DFT results

Calculations on a free-standing (100) film of 6 cation layers cut from polar orthorhombic (Pca21) ZrO2 (polar axis c, at +3% biaxial strain, bare) with one-shot HSE06 on r²SCAN+rVV10 orbitals and geometries (remark: not checked against measurements; it may have no barrier to the lower form; only metastable; the k-mesh can miss a band edge) yield an ionization potential (IP) at the face with the higher vacuum level of 8.10 eV, an ionization potential (IP) at the face with the lower vacuum level of 7.95 eV, an electron affinity E$_{ea}$ of the termination with the higher vacuum energy of 2.95 eV, an E$_{vac}$ − E$_{CBM}$ on the side where the vacuum level is lower of 2.80 eV and a computed E$_g$ (counting any surface states) of 5.15 eV.

Calculations on a slab model of the tetragonal Hf$_{0.5}$Zr$_{0.5}$O$_2$ (110) surface (P42/nmc, free-standing, 4 cation layers) (indexed on a 3.6 × 3.6 × 5.2 Å cell, Hf and Zr in alternate planes, in-plane lattice relaxed, with areas as cut, bare, held to its symmetry) with r²SCAN+rVV10 (remark: not checked against measurements; keeps its phase only while its symmetry is held; the k-mesh can miss a band edge) yield a two-surface average ionization energy (IE) of 7.63 eV, an EA (average of both surfaces) of 4.13 eV and a computed E$_g$ (counting any surface states) of 3.50 eV.

Calculations on a free-standing (001) slab of antipolar orthorhombic (Pbca) HfO$_2$ with 6 cation layers (indexed on a 10.0 × 5.2 × 5.0 Å cell, with 2 HF taken up on each face per 52 Å² cell) with one-shot HSE06 on r²SCAN+rVV10 orbitals and geometries (remark: not checked against measurements; sensitive to the arrangement of H; the k-mesh can miss a band edge) yield a two-surface average ionization energy (IE) of 8.75 eV, an EA (average of both surfaces) of 2.91 eV and a computed E$_g$ (counting any surface states) of 5.84 eV.